| Crystal | Symmetry | Case | Functional | Remark | Density of electronic states g(E) within roughly 0.4 eV on either side of the Fermi level [states/eV per atom] |
|---|---|---|---|---|---|
| Y<sub>5</sub>Se<sub>7</sub> | C2/m, monoclinic | lattice parameters set to Y<sub>5</sub>S<sub>7</sub> values | DFT-PBEsol | - | 0.207 |
| Co<sub>3</sub>RuNi<sub>4</sub>Si<sub>4</sub> | P-1, triclinic | - | hybrid DFT (HSE06) | doubtful: the cells may be in different spin or electronic states, so their differences needn't come from the stated change | 0.497 |